## La2Rh2Sn (P4/mbm)
r2SCAN results
n(La 5d) per atom summed over filled states: 2.1
centroid of the occupied La 5d PDOS (E_F = 0): -2.42 eV
n(La 4f) per atom summed over filled states: 0.2
centroid of the occupied La 4f PDOS (E_F = 0): -1.68 eV
n(Rh 4d) per atom summed over filled states: 8.4
centroid of the occupied Rh 4d PDOS (E_F = 0): -2.16 eV

## Tl3CdNi2F9 (P-3m1)
r2SCAN+U results
m* of holes parallel to the (001) plane: 2.8 mₑ
m_h* along c: 3.6 mₑ

## Pd5RhTe12 (C2/m)
r2SCAN+rVV10 results
electronic DOS at the Fermi energy: 0.39 per eV per atom

## CrFe (P4/nmm)
r2SCAN results
volume-specific absorption cross-section σ_abs/V of a small sphere in H₂O (400–700 nm): 8.8 μm²/μm³
volume-specific absorption cross-section σ_abs/V of a small sphere in H₂O (700–1350 nm): 3.1 μm²/μm³

## Hf4AuZn (P4/mmm)
r2SCAN results
d_NN(Hf–Zn): 2.89 Å
d_NN(Hf–Au): 2.97 Å

## K3YSi2O7 (P63/mmc)
r2SCAN results
⟨V_Bader⟩(K): 19.3 Å^3
⟨V_Bader⟩(Y): 12.2 Å^3
⟨V_Bader⟩(Si): 2.8 Å^3
⟨V_Bader⟩(O): 17.1 Å^3

## ZrCrSi2 (Pbam)
r2SCAN results
n(Zr 4d) per atom summed over filled states: 3.2
centroid of the occupied Zr 4d PDOS (E_F = 0): -2.67 eV
n(Cr 3d) per atom summed over filled states: 5.3
centroid of the occupied Cr 3d PDOS (E_F = 0): -2.30 eV
n(Si 3p) per atom summed over filled states: 2.8
centroid of the occupied Si 3p PDOS (E_F = 0): -3.64 eV

## Ir5B4 (P63/mmc), 193Ir Mössbauer spectroscopy
r2SCAN results
site-averaged isomer shift δ_IS (rel. to Ir metal): -0.41 mm/s

## In3PuCl6 (P21/c)
r2SCAN+U results
net spin moment: 0.50 Bohr magnetons per atom

## Fr3Rb2IO6 (C2/m)
r2SCAN results
average QTAIM charge of Fr: 0.84 e
average QTAIM charge of Rb: 0.84 e
average QTAIM charge of I: 3.51 e
average QTAIM charge of O: -1.29 e

## BaTbMn2O5 (P4/nmm)
HSE06 results
remark: 4f moments left out
magnitude of the largest Mn magnetic moment within atomic spheres: 3.93 μB

## MgCrB4 (I-4m2)
r2SCAN results
Im ε_inter at ħω = 0.5 eV: 47
Im ε_inter at ħω = 0.75 eV: 22
Im ε_inter at ħω = 1 eV: 17
Im ε_inter at ħω = 1.25 eV: 14
Im ε_inter at ħω = 1.5 eV: 11
Im ε_inter at ħω = 2 eV: 12

## Mg4Au3Zn (P4/mmm)
r2SCAN results
n(Au 5d) per atom summed over filled states: 9.8
centroid of the occupied Au 5d PDOS (E_F = 0): -5.13 eV
n(Zn 3d) per atom summed over filled states: 10
centroid of the occupied Zn 3d PDOS (E_F = 0): -7.73 eV

## Y2Hf2N3 (C2/m)
r2SCAN results
reflectivity for light of wavelength 450 nm: 37 %
reflectivity for light of wavelength 550 nm: 37 %
reflectivity for light of wavelength 633 nm: 46 %
reflectivity for light of wavelength 650 nm: 49 %

## Ba2MgIr4Si4 (Cmcm)
r2SCAN results
Im ε_inter at ħω = 3 eV: 9.7
Im ε_inter at ħω = 5 eV: 7.4

## CsNa2BN2 (I4/mmm)
HSE06 results
computed energy gap: 3.57 eV

## CsAuThSe3 (Cmcm)
r2SCAN+rVV10 results
conduction-band density-of-states effective mass: 1.4 mₑ
CB effective density of states at 300 K: 4.1e+19 cm^-3
energy distance from the lowest conduction band to the next: 0.00 eV
effective mass (holes): 0.87 mₑ
valence-band density-of-states effective mass: 1.8 mₑ
effective density of states at the valence band edge at 300 K: 5.9e+19 cm^-3

## MgIrP (P21/c)
r2SCAN results
Ir 5d partial density of states at the Fermi level per eV per Ir atom: 0.15
P 3p partial density of states at the Fermi level per eV per P atom: 0.089

## KCoMoCl6 (C2)
r2SCAN+U+rVV10 results
average QTAIM charge of K: 0.88 e
average QTAIM charge of Co: 1.28 e
average QTAIM charge of Mo: 1.76 e
average QTAIM charge of Cl: -0.65 e

## Rb2PbZn2Se4 (C2/m)
r2SCAN+rVV10 shifted to the HSE06 gap results
static index of refraction (electronic only): 2.46
high-frequency relative permittivity: 6.05
real refractive index (589 nm): 2.67
long-wavelength birefringence: 0.098
Δn(589 nm): 0.130
E_onset (direct absorption, α = 1/μm): 2.72 eV

## Lu3Au3Sb4 (I-43d)
r2SCAN + spin-orbit coupling results
r2SCAN gap with SOC: 0.73 eV

## Sc13In2 (P-1)
r2SCAN results
μ_0M: 0.14 T
DOS spin polarization at E_F: -20 %

## 1:2 ordered perovskite Ba3CaNb2O9
r2SCAN results
in-plane (ab) electron effective mass: 0.91 mₑ
electron effective mass along c: 1.2 mₑ

## Pd13Se2 (P-1)
r2SCAN results
volume: 15.4 Å³ per atom